crystal  symmetry  functional  minimum first-shell distance around Zn [angstrom]  distance from zinc to the furthest atom in its first coordination sphere [angstrom]
CdZnCu4Ge2S2Se6  Cm  HSE06 hybrid DFT  2.419  2.530
Ni3AlZn2Ga  C2/m  r2SCAN meta-GGA  2.447  2.466
Zn3Cd3SeTe5  P2/m  r2SCAN meta-GGA  2.675  3.236
MgZnO2  C2/m  r2SCAN meta-GGA  2.123  2.146